Simulation summary

Calculations on Ga vacancy (V_Ga) near the heterojunction of pseudomorphic Al0.25Ga0.75N with GaN(0001) (1.0 Å from interface 2 into the Al0.25Ga0.75N facing the N-polar (000-1) face of GaN, bonded to 4 N) with r2SCAN (remark: one site in one model; a broken-symmetry spin state; the same calculation in HSE06 missed its lab check) yield an effective correlation energy U for defect charge q = 0 of 0.92 eV.
Calculations on interstitial O near the Si(001)/HfO2 interface (0.7 Å into the Si from interface 1, the upper (001) face of Si against HfO2, bonded to 2 Hf + 1 Si at charge 0, bonded to 3 Hf at charge -2) with HISS (remark: one site in one model; includes a wider rearrangement of the stack; its rebonding leaves an atom further out short of a bond; the defect moves or rebonds away from this site; not converged with the cell's size; its depth differs with its charge; the same calculation in HSE06 missed its lab check) yield an effective correlation energy U for defect charge q = -1 of -2.32 eV.
With r2SCAN, we obtain for interstitial O near the interface of SiO2 on Si0.5Ge0.5(001) strained to Si (2.4 Å deep in the amorphous SiO2 measured from interface #1, number of Si bonds 2 for charge 0 e and 2 for charge -2 e) (remark: one site in one model; includes a wider rearrangement of the stack; the defect moves or rebonds away from this site; not converged with the cell's size; its depth differs with its charge; the same calculation in HSE06 missed its lab check) an effective correlation energy U for defect charge q = -1 of -1.15 eV.
Calculations on N substituting for O near the a-Al2O3/a-InGa3Zn2O8 interface (site in the amorphous InGa3Zn2O8 film, 6.3 Å off interface 1, bonds to 1 gallium, 2 indium and 1 zinc) with r2SCAN (remark: one site in one model; includes a wider rearrangement of the stack; not converged with the cell's size; an unsure charge correction; its depth differs with its charge; the same calculation in HSE06 missed its lab check) yield an effective correlation energy U for defect charge q = +2 of -0.93 eV.
With TASK, we obtain for interstitial O atom in the vicinity of the a-HfO2/a-InGaZnO4 interface (3.8 Å deep into amorphous HfO2 (interface 1), Q = +2 bonded to 3 Hf, Q = -2 bonded to 1 Ga + 2 Hf + 1 In) (remark: one site in one model; the defect moves or rebonds away from this site; the same calculation in HSE06 missed its lab check) an effective correlation energy U for defect charge q = 0 of 2.10 eV.
With r2SCAN, we obtain for an O vacancy near the Al2O3/As-terminated In0.5Ga0.5As(001) interface (d = 5.2 Å from interface 1 (upper As-terminated In0.5Ga0.5As(001)/a-Al2O3 interface) into amorphous Al2O3, coordinated by 3 Al) (remark: one site in one model; not converged with the cell's size; a lower structure may be missing; the same calculation in HSE06 missed its lab check) an effective correlation energy U for defect charge q = +1 of -0.12 eV.
Calculations on V_N near the a-Al2O3/a-Si3N4 interface (d = 4.1 Å from interface 2 into a-Si3N4, local coordination 2 × Si) with HISS (remark: one site in one model; its rebonding leaves an atom further out short of a bond; the same calculation in HSE06 missed its lab check) yield an effective correlation energy U for defect charge q = +1 of 2.98 eV.
With r2SCAN, we obtain for Ga vacancy (V_Ga) near the heterojunction of pseudomorphic In0.5Ga0.5As with InP(001) (8.1 Å deep in In0.5Ga0.5As, measured from interface 1, 4-fold coordinated by As) (remark: one site in one model; the defect moves or rebonds away from this site; not converged with the cell's size; a broken-symmetry spin state; the same calculation in HSE06 missed its lab check) an effective correlation energy U for defect charge q = 0 of -0.48 eV.
Calculations on an O monovacancy near the interface of ZnO(11-20) capped with amorphous Al2O3 (d = 1.7 Å from interface 1 into a-Al2O3, local coordination 3 × Al) with HISS (remark: one site in one model; a nearby site is lower; a lower state of another sort isn't counted; a lower structure may be missing; the same calculation in HSE06 missed its lab check) yield an effective correlation energy U for defect charge q = +1 of -0.55 eV.
With HSE06, we obtain for N substituting for O near the a-SiO2/a-InGaZnO4 interface (site in the amorphous InGaZnO4 film, 0.8 Å off interface 1, bonds to 1 gallium, 1 indium and 1 silicon) (remark: one site in one model; includes a wider rearrangement of the stack; not converged with the cell's size; an unsure charge correction; this method missed its lab check) an effective correlation energy U for defect charge q = +4 of -1.01 eV and an effective correlation energy U for defect charge q = +3 of 0.52 eV.
Calculations on interstitial Si near the interface of SiO2 on Si3N4 (6.6 Å into the amorphous Si3N4 from interface 2, bonded to 4 N at charge +4, bonded to 1 H + 2 N + 1 Si at charge -2) with HSE06 (remark: one site in one model; includes a wider rearrangement of the stack; its rebonding leaves an atom further out short of a bond; the defect moves or rebonds away from this site; not converged with the cell's size; its depth differs with its charge; this method missed its lab check) yield an effective correlation energy U for defect charge q = 0 of 1.86 eV.
With r2SCAN, we obtain for a near-interface interstitial H atom in the pseudomorphic Al0.5Ga0.5N-on-GaN(0001) stack (in GaN, 5.1 Å from interface 2 on its N face (000-1) facing Al0.5Ga0.5N, relaxed with 1 N bond(s) at charge +1 and 3 Ga bond(s) at charge -1) (remark: one site in one model; its depth differs with its charge; the same calculation in HSE06 missed its lab check) an effective correlation energy U for defect charge q = 0 of -1.63 eV.